{"formula": "the gas-phase dissociative electron attachment e⁻ + MgF(OH) → Mg(OH)⁻ + F", "xc": "PBE0-D3(BJ)//ωB97X-D3(BJ)", "remark": "not checked against measurements", "thermochemical threshold Eth(0 K) [eV]": 4.68}
{"formula": "an O vacancy in amorphous Ga-Zn oxide (Ga:Zn = 1:5)", "case": "150-atom sample no. 1", "xc": "HSE06 + transition-state theory with r²SCAN prefactors", "remark": "a learned potential made the glass; not checked against measurements", "log₁₀ D_eff (cm² s⁻¹) at 100 °C, accounting for trapping in charge state 0, with the Fermi level at the conduction-band minimum": -21.5, "log₁₀ D_eff (cm² s⁻¹) at 200 °C, accounting for trapping in charge state 0, with the Fermi level at the conduction-band minimum": -17.3, "log₁₀ D_eff (cm² s⁻¹) at 300 °C, accounting for trapping in charge state 0, with the Fermi level at the conduction-band minimum": -14.6, "log₁₀ D_eff (cm² s⁻¹) at 400 °C, accounting for trapping in charge state 0, with the Fermi level at the conduction-band minimum": -12.7}
{"formula": "palladium at the commensurate interface between Cu(111) and the Ta-terminated (0001) surface of trigonal Ta2N", "case": "on the most loosely packed Cu site, 0.72 nm²/solute, 13:9 matched surface cells, rotated 13.9°, Ta2N strained by -1.2%/-1.2%", "xc": "r²SCAN", "remark": "not checked against measurements; an idealized interface, with no sites tried inside the Ta2N", "E_seg relative to a substitutional site in bulk Cu (negative if bound) [eV]": -0.05}
{"formula": "single H2 molecule in an interstitial position in amorphous Ga2O3", "case": "EF = E_CBM, with respect to H2(g)", "xc": "HSE06 (relaxed in HSE06)", "remark": "a learned potential made the glass; not checked against measurements", "standard deviation of the formation energy of intact H2 over void-adjacent sites in charge state 0 [eV]": 0.15}
{"formula": "a Zn vacancy with added 2 H near the interface of amorphous Al2O3 on amorphous InGaZn4O7", "case": "2.4 Å into the amorphous InGaZn4O7 from interface 1", "xc": "r²SCAN", "remark": "one site in one model; includes a wider rearrangement of the stack; not checked against measurements", "energy gained by binding 2 separate interstitial H atoms from 6.9 Å into a-InGaZn4O7 (positive if bound), EF at the top of the a-InGaZn4O7 valence band [eV]": 0.99, "Eb (positive = bound) vs. 2 isolated interstitial H atoms 6.9 Å into a-InGaZn4O7, EF at midgap of a-InGaZn4O7 [eV]": 0.99, "binding energy relative to 2 separated H interstitials 6.9 Å deep in amorphous InGaZn4O7 (positive for binding), with the Fermi level at the a-InGaZn4O7 CBM [eV]": 0.99}
{"formula": "alpha-Al2O3", "sg": "#167", "case": "H_O", "xc": "DD-RSH-CAM", "remark": "the carriers may be the host's own; a further charge may be stable; this method missed its lab check", "maximum stable charge state, q_max [e]": 1, "lowest value of q among the stable charge states [e]": -1}
{"formula": "aqueous Si(OH)3-CH2CH2SiH3 + HF reaction (Si-C cleavage, SiC or SiCO cluster model)", "case": "with 3 extra explicit water molecules and 1 M etchant, via an associative route other than the lowest route identified", "xc": "LC-ωPBE-D3(BJ)/SMD//B3LYP-D4", "remark": "this method missed its lab check", "activation free energy at 25 °C (largest rise from the reactants or any earlier minimum) [kJ/mol]": 169.7}
{"formula": "Ge(100)-(2×1) with 0.5 ML OH and 0.5 ML H (one of each on every dimer, OH all on one side of the row)", "case": "band of the antisymmetric Hf-N stretch of N bonded to two C and Hf (mixed with the rock of CH3 bonded to N; skeletal bend at N bonded to two C and Hf; one mode per cell) at the reacting site after the step O-H* + Hf(NEtMe)4 → O-Hf(NEtMe)3* + HNEtMe, simulation cell of 1.3 nm²", "xc": "r²SCAN+rVV10", "remark": "not checked against measurements; this method's intensities are noisy on Si and Ge, and weak ones by twofold or more; the product may have lower forms", "infrared band strength per cell for out-of-plane polarisation [km/mol]": 0.2}
{"formula": "4H-SiC", "sg": "P63mc", "case": "vacancy of C, 4H polytype, charge -2, on the C site with 4 Si at 1.89 Å, atom: Si with 3 C at 2.14 to 2.16 Å and 3 Si at 2.46 to 2.47 Å, 1.2 Å from the defect", "xc": "HSE06 ΔSCF on r²SCAN geometries", "remark": "such values missed their lab check; the frozen core may make Si's shifts 10 to 20% too large", "ΔEB(Si 2p) relative to the same site in the perfect lattice [eV]": -1.37, "Si 2p BE shift referenced to the mean over Si sites in the pristine host [eV]": -1.35}
{"formula": "gas-phase protolysis Ru(CH3)Cp(CO)2 + N2H4 → Ru(NH2NH)Cp(CO)2 + CH4", "xc": "PBE0-D3(BJ)//ωB97X-D3(BJ)", "remark": "the same calculation in ωB97M-V missed its lab check on activation energies", "activation enthalpy at 298 K relative to the separated reactants on the singlet surface [kJ/mol]": 159.2}
{"formula": "CH3CH2CH3 adsorbed on Si-terminated C54-TiSi2(111)", "xc": "detailed balance with unit sticking on rev-vdW-DF2", "remark": "this method missed its lab check on binding energies", "log10 k_des(200 °C) in s⁻¹": 12.3, "log10 k_des(300 °C) in s⁻¹": 12.6, "log10 k_des(400 °C) in s⁻¹": 12.9}
{"formula": "the gas-phase dissociative electron attachment e⁻ + Mg(CF3)Cl → MgCl⁻ + CF3", "xc": "r²SCAN-D4//ωB97X-D3(BJ)", "remark": "not checked against measurements", "thermochemical threshold Eth(0 K) [eV]": 1.10}
{"formula": "gaseous AlMe2(SH)", "case": "name: dimethyl(sulfanyl)aluminium", "xc": "PBE0-D3(BJ)//ωB97X-D3(BJ)", "remark": "not checked against measurements", "vertical IE [eV]": 9.60, "adiabatic IE [eV]": 9.09, "adiabatic electron affinity (EA_a) [eV]": 0.26, "vertical electron detachment energy of the anion [eV]": 1.12}
{"formula": "C2H6 adsorption complex on clean Ru(0001)", "case": "associative (non-dissociative) adsorption at 0.99 nm⁻²", "xc": "r²SCAN+rVV10", "deformation energy of the substrate [eV]": 0.01, "adsorbate strain energy (distortion/interaction analysis) [eV]": 0.03, "interaction energy of the deformed adsorbate and surface [eV]": -0.42, "ΔEc,nl on adsorption (nonlocal dispersion term) [eV]": -0.26}
{"formula": "one Ag atom on free-standing pristine monolayer 1T-ZrS2", "case": "at the transition state for passing through", "xc": "r²SCAN+rVV10", "distortion energy of the sheet [eV]": 3.24}
{"formula": "bixbyite In2O3", "sg": "#206", "case": "Mg_i, under the most favourable growth conditions for the dopant, Δμ_Mg = -2.87 eV relative to the elemental phase", "xc": "r²SCAN with HSE06 band edges + a hydrogenic model with r²SCAN's band mass", "remark": "a lower state may be missing; not checked against measurements", "formation energy in the +1 charge state with the Fermi level at the valence band maximum [eV]": -0.47, "formation energy in the 0 charge state with the Fermi level at the valence band maximum [eV]": 2.11}
{"formula": "amorphous In-Ga-Zn oxide (In:Ga:Zn = 4:1:1)", "case": "In atom (bonded to 6 O; 3.96 Å from the defect) at interstitial H (charge -1; as a hydroxyl; nearest metals In at 2.5 Å, Zn at 2.6 Å, In at 2.7 Å, In at 2.7 Å and In at 3.0 Å)", "xc": "r²SCAN", "remark": "such values missed their lab check, which had only other elements; a learned potential made the glass; it may ionize in a larger cell; metals trap two of the electrons, and in HSE06 such forms are almost never as stable as charge +1; the sign means little, as η is near 1", "C_Q (e²qQ/h) of ¹¹⁵In [MHz]": 140, "quadrupolar asymmetry parameter ηQ": 0.96}
{"formula": "reaction [Co(H2O)6]²⁺(aq) + I⁻(aq) ⇌ [CoI(H2O)5]⁺(aq) + H2O", "xc": "ωB97M-V/SMD//B3LYP-D4 with no outer waters", "remark": "this method missed its lab check; the method's mean absolute error on like measurements is 8.1 log units", "common logarithm of the equilibrium binding constant at 25 °C": 3.2, "standard Gibbs energy of reaction (ΔrG°) at 25 °C [kJ/mol]": -18.3}
{"formula": "NH2/NH-terminated amorphous Si3N4 (4.3 NH2/nm², 4.3 NH/nm²)", "case": "reaction NH2* + benzotriazole → C6H4N3* + NH3, supercell area of 1.16 nm²", "xc": "r²SCAN+rVV10", "remark": "this method missed its lab check on barriers; its edge-sharing tetrahedra may be unusually reactive; one patch of a glass that a learned potential made; the saddle may be that of another motion; the slab has a lower form", "activation energy from the adsorbed state [eV]": 1.17, "transition-state energy relative to the separated reactants [eV]": 0.09}
{"formula": "SrHfO3 (perovskite, 8 f.u.) with Sr-for-Hf substitution (×1) and O vacancy (×1)", "case": "lowest in energy of the arrangements tried, cell shape and volume relaxed, space group P1", "xc": "r²SCAN+rVV10", "remark": "not checked against measurements", "effective CN of Hf atoms": 5.7, "maximum displacement of hafnium atoms from their ideal sites [Å]": 0.22, "maximum displacement of oxygen atoms from their ideal sites [Å]": 0.70}
{"formula": "MoO2Cl2* dissociation to MoO2Cl* + Cl* on O/Mo(110) with 6.2 O atoms/nm²", "case": "A = 1.12 nm²", "xc": "RPBE//rev-vdW-DF2", "remark": "the layer rearranges into a higher form than its reference, and a lower one may exist; no saddle, and the path may rise further; the top lies below the separated reactants or products", "apparent barrier along the proposed path, referenced to the gas-phase reactant [eV]": -1.80}
{"formula": "interstitial C at the asymmetric 35.4° grain boundary (1 -4 1)/(-11 -4 5) (Σ27) in fcc Cu", "case": "site ranked 35 of 65 from the most stable by a learned potential, 1.23 solute atoms per nm²", "xc": "PBEsol + Landauer transport", "remark": "the same calculation in r2SCAN missed its lab check on pure metals' clean boundaries", "ΔγGB (specific resistance change from the clean GB) [fΩ m²]": 0.142, "RA [fΩ m²]": 0.309, "mean electron reflection probability [%]": 26.0, "Landauer conductance per unit cross-sectional area [×10¹⁵ S/m²]": 0.8392}
{"formula": "gas-phase H2 activation by Ru(CO)4 through oxidative addition to yield RuH2(CO)4", "xc": "r²SCAN-D4 on a saddle from the learned potential OrbMol-v2", "remark": "not checked against measurements; DFT didn't confirm this saddle", "relative electronic energy of the singlet TS for step 1 of 2 (separated reactants taken as zero) [kJ/mol]": -7.5, "relative electronic energy of the singlet TS for step 2 of 2 (separated reactants taken as zero) [kJ/mol]": -54.5}
{"formula": "electron-induced heterolytic cleavage WO2(NH2)2 → WO(NH2)2⁺ + O⁻ in the gas phase", "xc": "CCSD(T)//ωB97X-D3(BJ)", "remark": "not checked against measurements", "thermochemical threshold Eth(0 K) [eV]": 12.88}